Calculated properties

DFT-r2SCAN gives the (110) surface of Pt3CuBe4 [Im-3m] a surface energy per unit area of 1.65 J/m².

DFT-r2SCAN gives the (001) facet of lutetium scandium tungsten nitride Lu2Sc4WN8 [P-4m2] a surface energy per unit area of 0.49 J/m².

r2SCAN+rVV10 predicts that the (331) facet of thallium indium phosphide TlIn7P8 [F-43m] (remark: may be polar) has a surface energy per unit area of 0.92 J/m².

DFT-r2SCAN predicts that the (102) facet of YCuOTe [P4/nmm] has a surface energy per unit area of 0.52 J/m².

DFT-r2SCAN predicts that the (21-31) facet of Sr3Ga3Ge2SbO14 [P321] has a surface energy per unit area of 1.25 J/m².

DFT-r2SCAN gives the (0001) facet of dysprosium oxide Dy2O3 [R-3c] a surface energy per unit area of 1.65 J/m².

DFT-r2SCAN predicts that the (010) facet of zirconium selenide Zr2Se [Pnnm] has a surface energy per unit area of 1.39 J/m².

DFT-r2SCAN gives the (110) facet of Sn(PO4)(OH)·H2O [P21/c] a surface energy per unit area of 0.38 J/m².

r2SCAN+rVV10 predicts that the (001) surface of InAlSb2 [P-4m2] has a surface energy per unit area of 0.78 J/m².

DFT-r2SCAN predicts that the (101) facet of lanthanum oxide La2O3 [P42/nmc] has a surface energy per unit area of 0.69 J/m².

r2SCAN+rVV10 predicts that the (010) facet of yttrium gallium telluride Y5GaTe5 [C2/m] has a surface energy per unit area of 0.58 J/m².

DFT-r2SCAN gives the (103) facet of MoSb2Te [P-1] a surface energy per unit area of 0.47 J/m².

DFT-r2SCAN predicts that the (110) facet of cadmium zinc sulfide CdZn2S3 [Cmc21] has a surface energy per unit area of 0.47 J/m².

r2SCAN+D4 gives the (001) facet of Ti2Nb4N3Cl5F [Cm] a surface energy per unit area of 0.10 J/m².

DFT-r2SCAN gives the (0001) facet of Zr16Al4C13S7 [P3m1] a surface energy per unit area of 0.05 J/m².

r2SCAN+rVV10 predicts that the (001) facet of CsHf6Si6Sb4Te2 [I4/mmm] has a surface energy per unit area of 0.33 J/m².

DFT-r2SCAN predicts that the (001) facet of chromium molybdenum oxide Cr3Mo2O12 [Pbcn] has a surface energy per unit area of 0.72 J/m².

r2SCAN+U gives the (11-23) facet of Sr3LaAl8Th4O24 [R32] a surface energy per unit area of 1.29 J/m².

DFT-r2SCAN gives the (101) facet of Zn7Be24GeTe32 [P-42m] a surface energy per unit area of 0.34 J/m².

DFT-r2SCAN gives the (10-12) facet of samarium bismuth antimonide Sm2BiSb [P63/mmc] a surface energy per unit area of 0.93 J/m².

DFT-r2SCAN gives the (11-20) facet of lutetium copper zinc oxide LuCuZn2O4 [R-3m] a surface energy per unit area of 1.12 J/m².

DFT-r2SCAN gives the (111) facet of Ti-Pt-Zn compound TiPt2Zn [P4/mmm] a surface energy per unit area of 1.26 J/m².

r2SCAN+rVV10 gives the (130) surface of Se4N4 [C2/c] a surface energy per unit area of 0.23 J/m².

DFT-r2SCAN predicts that the (001) facet of iron telluride Fe3Te4 [C2/m] has a surface energy per unit area of 0.04 J/m².

DFT-r2SCAN gives the (100) surface of PaCoSi [Pnma] (no spin) a surface energy per unit area of 2.01 J/m².

DFT-r2SCAN gives the (100) facet of SrYMgTaO6 [Pc] a surface energy per unit area of 1.49 J/m².

DFT-r2SCAN predicts that the (0001) facet of LiTi2CO2 [P63/mmc] has a surface energy per unit area of 0.85 J/m².

r2SCAN+rVV10 predicts that the (100) facet of lithium thallium barium telluride LiTlBa2Te3 [Cmce] has a surface energy per unit area of 0.35 J/m².

DFT-r2SCAN predicts that the (11-20) facet of strontium tin oxide SrSn3O4 [P-62c] has a surface energy per unit area of 0.47 J/m².

DFT-r2SCAN gives the (100) surface of LiCuSi2B12 [P-1] a surface energy per unit area of 1.96 J/m².

DFT-r2SCAN gives the (311) facet of strontium beryllium zinc silicide Sr3Be2ZnSi3 [Cmcm] a surface energy per unit area of 1.01 J/m².

DFT-r2SCAN gives the (10-11) facet of magnesium nickel tantalum oxide Mg2Ni2Ta2O9 [P-3c1] a surface energy per unit area of 1.31 J/m².